DFT results

rev-vdW-DF2 predicts that one Sc_Si substitutional defect in the outermost atomic plane of the MnP-structured RhSi(011) surface with Si termination (b < a < c setting) has a z(Sc) − z(top atoms of clean surface) of 0.58 Å, an off-site displacement of Sc of 0.58 Å, a nearest Sc–Rh separation of 2.62 Å, a nearest Sc–Si separation of 2.82 Å, a QTAIM charge of Sc of 1.37 e and a maximum displacement of the host atoms of 0.17 Å.